r2SCAN+rVV10 shifted to the HSE06 gap run on triclinic C16H14CdN6S4 (space group P-1) finished: direct optical absorption onset E_onset at 1 μm⁻¹ = 3.45 eV, calculated excess of the optical onset over the energy gap = 0.08 eV, direct optical absorption onset E_onset at 10 μm⁻¹ = 5.37 eV, direct absorption coefficient at 589 nm = 0.00 per μm, ideal PCE at 0.5 μm absorber thickness (direct transitions only) = 1.3 %
r2SCAN+U shifted to the HSE06 gap run on triclinic Li2VF5·H2O (space group P-1) finished: direct optical absorption onset E_onset at 1 μm⁻¹ = 3.81 eV, calculated excess of the optical onset over the energy gap = 0.12 eV, direct optical absorption onset E_onset at 10 μm⁻¹ = 7.38 eV, direct absorption coefficient at 589 nm = 0.00 per μm, ideal PCE at 0.5 μm absorber thickness (direct transitions only) = 0.2 %
r2SCAN+U shifted to the HSE06 gap run on α-MnMoO4-type CrVO4 (space group C2/m) finished: direct optical absorption onset E_onset at 1 μm⁻¹ = 3.74 eV, calculated excess of the optical onset over the energy gap = 0.04 eV, direct optical absorption onset E_onset at 10 μm⁻¹ = 4.09 eV, direct absorption coefficient at 589 nm = 0.00 per μm, ideal PCE at 0.5 μm absorber thickness (direct transitions only) = 0.4 %
r2SCAN shifted to the HSE06 gap run on Na3Ca2US6 (space group C2/m) finished: direct optical absorption onset E_onset at 1 μm⁻¹ = 3.64 eV, calculated excess of the optical onset over the energy gap = 0.64 eV, direct optical absorption onset E_onset at 10 μm⁻¹ = 3.82 eV, direct absorption coefficient at 589 nm = 0.00 per μm, ideal PCE at 0.5 μm absorber thickness (direct transitions only) = 1.5 %
r2SCAN+U shifted to the HSE06 gap run on monoclinic MnCmTeO6 (space group C2/c) finished: direct optical absorption onset E_onset at 1 μm⁻¹ = 3.17 eV, calculated excess of the optical onset over the energy gap = 0.17 eV, direct optical absorption onset E_onset at 10 μm⁻¹ = 4.03 eV, direct absorption coefficient at 589 nm = 0.00 per μm, ideal PCE at 0.5 μm absorber thickness (direct transitions only) = 2.1 %
r2SCAN shifted to the HSE06 gap run on Zn(HSO4)2 (space group P21/c) finished: direct optical absorption onset E_onset at 1 μm⁻¹ = 8.08 eV, calculated excess of the optical onset over the energy gap = 0.95 eV, direct optical absorption onset E_onset at 10 μm⁻¹ = 8.61 eV, direct absorption coefficient at 589 nm = 0.00 per μm, ideal PCE at 0.5 μm absorber thickness (direct transitions only) = 0.0 %
r2SCAN+U shifted to the HSE06 gap run on CaV(CO3)2 (space group R-3) finished: direct optical absorption onset E_onset at 1 μm⁻¹ = 3.91 eV, calculated excess of the optical onset over the energy gap = 0.11 eV, direct optical absorption onset E_onset at 10 μm⁻¹ = 6.21 eV, direct absorption coefficient at 589 nm = 0.00 per μm, ideal PCE at 0.5 μm absorber thickness (direct transitions only) = 0.1 %
r2SCAN shifted to the HSE06 gap run on trigonal InHfSbO6 (space group P-31c) finished: direct optical absorption onset E_onset at 1 μm⁻¹ = 4.12 eV, calculated excess of the optical onset over the energy gap = 0.14 eV, direct optical absorption onset E_onset at 10 μm⁻¹ = 5.44 eV, direct absorption coefficient at 589 nm = 0.00 per μm, ideal PCE at 0.5 μm absorber thickness (direct transitions only) = 0.0 %
r2SCAN+U shifted to the HSE06 gap run on monoclinic Ca2MnInO5 (space group P21) finished: direct optical absorption onset E_onset at 1 μm⁻¹ = 3.23 eV, calculated excess of the optical onset over the energy gap = 0.07 eV, direct optical absorption onset E_onset at 10 μm⁻¹ = 3.41 eV, direct absorption coefficient at 589 nm = 0.00 per μm, ideal PCE at 0.5 μm absorber thickness (direct transitions only) = 2.7 %
r2SCAN+rVV10 shifted to the HSE06 gap run on orthorhombic KThBr5 (space group Cmcm) finished: direct optical absorption onset E_onset at 1 μm⁻¹ = 4.60 eV, calculated excess of the optical onset over the energy gap = 0.11 eV, direct optical absorption onset E_onset at 10 μm⁻¹ = 4.85 eV, direct absorption coefficient at 589 nm = 0.00 per μm, ideal PCE at 0.5 μm absorber thickness (direct transitions only) = 0.0 %
r2SCAN shifted to the HSE06 gap run on tetragonal Rb2AgNbO4 (space group I-4) finished: direct optical absorption onset E_onset at 1 μm⁻¹ = 4.69 eV, calculated excess of the optical onset over the energy gap = 1.06 eV, direct optical absorption onset E_onset at 10 μm⁻¹ = 5.00 eV, direct absorption coefficient at 589 nm = 0.00 per μm, ideal PCE at 0.5 μm absorber thickness (direct transitions only) = 0.0 %
r2SCAN shifted to the HSE06 gap run on Na5AgCl6 (space group C2/m) finished: direct optical absorption onset E_onset at 1 μm⁻¹ = 5.80 eV, calculated excess of the optical onset over the energy gap = 0.96 eV, direct optical absorption onset E_onset at 10 μm⁻¹ = 6.80 eV, direct absorption coefficient at 589 nm = 0.00 per μm, ideal PCE at 0.5 μm absorber thickness (direct transitions only) = 0.0 %
r2SCAN+rVV10 shifted to the HSE06 gap run on r-BN (space group R3m) finished: direct optical absorption onset E_onset at 1 μm⁻¹ = 6.11 eV, calculated excess of the optical onset over the energy gap = 0.71 eV, direct optical absorption onset E_onset at 10 μm⁻¹ = 6.11 eV, direct absorption coefficient at 589 nm = 0.00 per μm, ideal PCE at 0.5 μm absorber thickness (direct transitions only) = 0.0 %
r2SCAN shifted to the HSE06 gap run on Be4Si2O7(OH)2 (space group Cmc21) finished: direct optical absorption onset E_onset at 1 μm⁻¹ = 8.22 eV, calculated excess of the optical onset over the energy gap = 0.39 eV, direct optical absorption onset E_onset at 10 μm⁻¹ = 8.94 eV, direct absorption coefficient at 589 nm = 0.00 per μm, ideal PCE at 0.5 μm absorber thickness (direct transitions only) = 0.0 %
r2SCAN+U shifted to the HSE06 gap run on monoclinic Li3Al2VO6 (space group C2/m) finished: direct optical absorption onset E_onset at 1 μm⁻¹ = 3.43 eV, calculated excess of the optical onset over the energy gap = 0.24 eV, direct optical absorption onset E_onset at 10 μm⁻¹ = 5.76 eV, direct absorption coefficient at 589 nm = 0.00 per μm, ideal PCE at 0.5 μm absorber thickness (direct transitions only) = 0.5 %
r2SCAN shifted to the HSE06 gap run on tetragonal BaPbF4 (space group P4/mmm) finished: direct optical absorption onset E_onset at 1 μm⁻¹ = 6.40 eV, calculated excess of the optical onset over the energy gap = 1.09 eV, direct optical absorption onset E_onset at 10 μm⁻¹ = 6.79 eV, direct absorption coefficient at 589 nm = 0.00 per μm, ideal PCE at 0.5 μm absorber thickness (direct transitions only) = 0.0 %
r2SCAN shifted to the HSE06 gap run on tetragonal TlAgSeO4 (space group I-4) finished: direct optical absorption onset E_onset at 1 μm⁻¹ = 4.32 eV, calculated excess of the optical onset over the energy gap = 0.36 eV, direct optical absorption onset E_onset at 10 μm⁻¹ = 4.33 eV, direct absorption coefficient at 589 nm = 0.00 per μm, ideal PCE at 0.5 μm absorber thickness (direct transitions only) = 0.0 %
r2SCAN shifted to the HSE06 gap run on tetragonal LiDy2CuO2Se2 (space group P-4m2) (remark: 4f levels left out) finished: direct optical absorption onset E_onset at 1 μm⁻¹ = 2.99 eV, calculated excess of the optical onset over the energy gap = 0.05 eV, direct optical absorption onset E_onset at 10 μm⁻¹ = 3.92 eV, direct absorption coefficient at 589 nm = 0.00 per μm, ideal PCE at 0.5 μm absorber thickness (direct transitions only) = 4.6 %
r2SCAN+rVV10 shifted to the HSE06 gap run on orthorhombic FrCdAuS2 (space group Cmme) finished: direct optical absorption onset E_onset at 1 μm⁻¹ = 3.35 eV, calculated excess of the optical onset over the energy gap = 0.40 eV, direct optical absorption onset E_onset at 10 μm⁻¹ = 3.90 eV, direct absorption coefficient at 589 nm = 0.00 per μm, ideal PCE at 0.5 μm absorber thickness (direct transitions only) = 1.8 %
r2SCAN+rVV10 shifted to the HSE06 gap run on triclinic C7H6FNS (space group P-1) finished: direct optical absorption onset E_onset at 1 μm⁻¹ = 3.27 eV, calculated excess of the optical onset over the energy gap = 0.37 eV, direct optical absorption onset E_onset at 10 μm⁻¹ = 3.59 eV, direct absorption coefficient at 589 nm = 0.00 per μm, ideal PCE at 0.5 μm absorber thickness (direct transitions only) = 2.2 %
r2SCAN shifted to the HSE06 gap + spin-orbit coupling run on tetragonal K3IF8 (space group I4/mmm) finished: direct optical absorption onset E_onset at 1 μm⁻¹ = 5.08 eV, calculated excess of the optical onset over the energy gap = 0.12 eV, direct optical absorption onset E_onset at 10 μm⁻¹ = 5.08 eV, direct absorption coefficient at 589 nm = 0.00 per μm, ideal PCE at 0.5 μm absorber thickness (direct transitions only) = 0.0 %
r2SCAN shifted to the HSE06 gap run on tetragonal CsTl2ZnF5 (space group I4/mcm) finished: direct optical absorption onset E_onset at 1 μm⁻¹ = 4.57 eV, calculated excess of the optical onset over the energy gap = 0.34 eV, direct optical absorption onset E_onset at 10 μm⁻¹ = 5.33 eV, direct absorption coefficient at 589 nm = 0.00 per μm, ideal PCE at 0.5 μm absorber thickness (direct transitions only) = 0.0 %
r2SCAN+rVV10 shifted to the HSE06 gap run on tetragonal CsCaIBr2 (space group I4/mcm) finished: direct optical absorption onset E_onset at 1 μm⁻¹ = 5.71 eV, calculated excess of the optical onset over the energy gap = 0.13 eV, direct optical absorption onset E_onset at 10 μm⁻¹ = 5.93 eV, direct absorption coefficient at 589 nm = 0.00 per μm, ideal PCE at 0.5 μm absorber thickness (direct transitions only) = 0.0 %
r2SCAN shifted to the HSE06 gap run on monoclinic TlYSi2O6 (space group C2/c) finished: direct optical absorption onset E_onset at 1 μm⁻¹ = 5.50 eV, calculated excess of the optical onset over the energy gap = 0.08 eV, direct optical absorption onset E_onset at 10 μm⁻¹ = 5.55 eV, direct absorption coefficient at 589 nm = 0.00 per μm, ideal PCE at 0.5 μm absorber thickness (direct transitions only) = 0.0 %
r2SCAN shifted to the HSE06 gap run on NaRaRhF6 (space group P312) finished: direct optical absorption onset E_onset at 1 μm⁻¹ = 4.69 eV, calculated excess of the optical onset over the energy gap = 0.03 eV, direct optical absorption onset E_onset at 10 μm⁻¹ = 7.76 eV, direct absorption coefficient at 589 nm = 0.00 per μm, ideal PCE at 0.5 μm absorber thickness (direct transitions only) = 0.0 %
r2SCAN shifted to the HSE06 gap + spin-orbit coupling run on rhombohedral PbCd(CO3)2 (space group R-3) finished: direct optical absorption onset E_onset at 1 μm⁻¹ = 5.16 eV, calculated excess of the optical onset over the energy gap = 0.36 eV, direct optical absorption onset E_onset at 10 μm⁻¹ = 5.16 eV, direct absorption coefficient at 589 nm = 0.00 per μm, ideal PCE at 0.5 μm absorber thickness (direct transitions only) = 0.0 %
r2SCAN+rVV10 shifted to the HSE06 gap run on triclinic C34H30N2NiO12 (space group P-1) finished: direct optical absorption onset E_onset at 1 μm⁻¹ = 3.55 eV, calculated excess of the optical onset over the energy gap = 0.26 eV, direct optical absorption onset E_onset at 10 μm⁻¹ = 3.60 eV, direct absorption coefficient at 589 nm = 0.00 per μm, ideal PCE at 0.5 μm absorber thickness (direct transitions only) = 1.3 %
r2SCAN shifted to the HSE06 gap run on tetragonal MnInAlS4 (space group I-4) finished: direct optical absorption onset E_onset at 1 μm⁻¹ = 3.41 eV, calculated excess of the optical onset over the energy gap = 0.13 eV, direct optical absorption onset E_onset at 10 μm⁻¹ = 3.90 eV, direct absorption coefficient at 589 nm = 0.00 per μm, ideal PCE at 0.5 μm absorber thickness (direct transitions only) = 1.8 %
r2SCAN+U shifted to the HSE06 gap run on monoclinic NaLi3CoTeO6 (space group C2) finished: direct optical absorption onset E_onset at 1 μm⁻¹ = 4.63 eV, calculated excess of the optical onset over the energy gap = 0.77 eV, direct optical absorption onset E_onset at 10 μm⁻¹ = 5.43 eV, direct absorption coefficient at 589 nm = 0.00 per μm, ideal PCE at 0.5 μm absorber thickness (direct transitions only) = 0.0 %
r2SCAN shifted to the HSE06 gap run on LaAgO2 (space group P63/mmc) finished: direct optical absorption onset E_onset at 1 μm⁻¹ = 4.41 eV, calculated excess of the optical onset over the energy gap = 0.17 eV, direct optical absorption onset E_onset at 10 μm⁻¹ = 4.46 eV, direct absorption coefficient at 589 nm = 0.00 per μm, ideal PCE at 0.5 μm absorber thickness (direct transitions only) = 0.0 %
r2SCAN+rVV10 shifted to the HSE06 gap run on monoclinic C6H20N3O8P (space group P21) finished: direct optical absorption onset E_onset at 1 μm⁻¹ = 6.15 eV, calculated excess of the optical onset over the energy gap = 0.04 eV, direct optical absorption onset E_onset at 10 μm⁻¹ = 6.17 eV, direct absorption coefficient at 589 nm = 0.00 per μm, ideal PCE at 0.5 μm absorber thickness (direct transitions only) = 0.0 %
r2SCAN+U shifted to the HSE06 gap run on Na3Cr3TiO8 (space group R-3m) finished: direct optical absorption onset E_onset at 1 μm⁻¹ = 4.26 eV, calculated excess of the optical onset over the energy gap = 0.22 eV, direct optical absorption onset E_onset at 10 μm⁻¹ = 4.60 eV, direct absorption coefficient at 589 nm = 0.00 per μm, ideal PCE at 0.5 μm absorber thickness (direct transitions only) = 0.0 %